formula & symmetry & case & functional & calculated Eg [eV] \\
\hline
tristrontium tungstate & C2/m, monoclinic & biaxially strained by +2% in the (010) plane & r2SCAN & 3.31 \\
CrNi2Rh & F222, orthorhombic & under biaxial strain of +2.4% in the (001) plane, other dimensions fixed & LDA & 0.00 \\
ScV2B6 & P63/mmc & - & HSEsol & 0.00 \\
AuCo2CuPt4 & P4mm, tetragonal & biaxially strained by +3% in the (110) plane & OFR2 & 0.00 \\